| Compound | Theory | Remark | Result |
|---|---|---|---|
| a single Mo adatom on one layer of pseudomorphic Rh on Ru(0001) | RPBE | not checked against measurements; the added element's arrangement is assumed | hopping diffusion barrier E_hop along the lowest-barrier direction 0.500 eV |
| a single Cu adatom on Cu(111) with Mn in a quarter of its top layer | RPBE | not checked against measurements; the added element's arrangement is assumed | hopping diffusion barrier E_hop along the lowest-barrier direction 0.225 eV |
| Cl/Ta(110) (single adatom) | RPBE | the same calculation in r2SCAN+rVV10 missed its lab check on barriers | hopping diffusion barrier E_hop along the lowest-barrier direction 0.272 eV |
| isolated Ru adatom on W(110) with 25% Ir in the top layer | r²SCAN+rVV10 | not checked against measurements; the added element's arrangement is assumed | hopping diffusion barrier E_hop along the lowest-barrier direction 0.972 eV |
| single Ru atom adsorbed on a pseudomorphic Cu bilayer on Rh(111) | DFT-PBEsol | not checked against measurements; a lower route may have been missed; the added element's arrangement is assumed | hopping diffusion barrier E_hop along the lowest-barrier direction 0.212 eV |
| Ge/Mo(110) (single adatom) | RPBE | the same calculation in r2SCAN+rVV10 missed its lab check on barriers | hopping diffusion barrier E_hop along the lowest-barrier direction 0.563 eV |
| one Pd atom adsorbed on clean p(2×2)-reconstructed Si(100) with asymmetric dimers | rev-vdW-DF2 | the same calculation in r2SCAN+rVV10 missed its lab check on barriers | hopping diffusion barrier E_hop along the lowest-barrier direction 0.441 eV; E_d (hopping, second easiest direction) 0.527 eV |
| a single Ru adatom on Ir(110) | RPBE | the same calculation in r2SCAN+rVV10 missed its lab check on barriers; functionals disagree on its spin | hopping diffusion barrier E_hop along the lowest-barrier direction 0.735 eV; E_d (hopping, second easiest direction) 1.376 eV; activation energy for adatom exchange with a surface atom 0.971 eV |
| single aluminum adatom on bare TiN(111) ending in Ti | RPBE | the same calculation in r2SCAN+rVV10 missed its lab check on barriers; the program warned about an electronic state; the slab's magnetism may be an artefact | hopping diffusion barrier E_hop along the lowest-barrier direction 0.166 eV |
| single Ru adatom on monolayer MoS2 under 3% of biaxial tension | r²SCAN+rVV10 | this method missed its lab check on barriers | hopping diffusion barrier E_hop along the lowest-barrier direction 0.793 eV |
| isolated Ru adatom on Co(0001) with 25% Zr in the top layer | r²SCAN+rVV10 | not checked against measurements; the added element's arrangement is assumed | hopping diffusion barrier E_hop along the lowest-barrier direction 0.795 eV |
| single Cu adatom on clean NiSi(010) (Pnma setting with b as the shortest axis) | rev-vdW-DF2 | the same calculation in r2SCAN+rVV10 missed its lab check on barriers; the adatom is metastable, as it's lower once it enters or rearranges the surface; the thin slab distorts; the surface is metastable, as it has a lower form | hopping diffusion barrier E_hop along the lowest-barrier direction 0.481 eV; E_d (hopping, second easiest direction) 1.130 eV |
| single Ag adatom supported on a WSe2 monolayer sheet | r²SCAN+rVV10 | this method missed its lab check on barriers | hopping diffusion barrier E_hop along the lowest-barrier direction 0.063 eV |
| Ti/Ag(111) (single adatom) | RPBE | the same calculation in r2SCAN+rVV10 missed its lab check on barriers | hopping diffusion barrier E_hop along the lowest-barrier direction 0.016 eV |
| a single Ag adatom on graphene | DFT-PBEsol | the same calculation in r2SCAN+rVV10 missed its lab check on barriers | hopping diffusion barrier E_hop along the lowest-barrier direction 0.002 eV |
| single Mn atom adsorbed on the bare Ta-terminated θ-TaN(0001) surface | RPBE | the same calculation in r2SCAN+rVV10 missed its lab check on barriers | hopping diffusion barrier E_hop along the lowest-barrier direction 0.056 eV |
| single Ir adatom on bare CoSi2(111), ending in a Si-Co-Si trilayer | rev-vdW-DF2 | the same calculation in r2SCAN+rVV10 missed its lab check on barriers | hopping diffusion barrier E_hop along the lowest-barrier direction 2.182 eV |